Calculated properties

La3Li3Bi2Sb2 in I-4 / MACE-MPA-0 (machine-learned potential) / transverse acoustic velocity vT in polycrystalline form 1.990 km s⁻¹ / θD from elastic constants 220.2 K
TaCoSi in Pnma / MS-PBEl / DOS near EF (about ±0.4 eV) 0.397 states/eV per atom
Eu2CN2Cl2 in C2/m / HSE12 / largest atomic spin magnetic moment 6.878 Bohr magnetons
VCr5Pd2 in P-4m2 / rev-vdW-DF2 / ΔEf 0.15 eV/atom
BaH4O2Br2 in C2/c, N(O), 1 in 16 / r²SCAN / total spin magnetic moment of the cell 1 Bohr magnetons
Ba2La4As3N2 in I4/mmm, (1 0 1) slab, 9.5 Å film / HISS (remark: doubtful: it includes the strain energy of another functional's geometry) / specific surface energy 0.68 J m⁻²
CrPd5P in P4/mmm, As(P), 1 in 4 / TASK / DOS near EF (about ±0.4 eV) 0.571 states/eV per atom / spin polarisation in the vicinity of the Fermi level 62.08 % / total spin magnetic moment of the cell 15.28 Bohr magnetons / largest atomic spin magnetic moment 3.830 Bohr magnetons
Si in Ia-3, Cr(Si), 1 in 64 / PBEsol+DMFT / long-time d-shell moment in the paramagnet (maximum over sites) 3.215 Bohr magnetons / highest instantaneous on-site magnetic moment of the d electrons 3.492 Bohr magnetons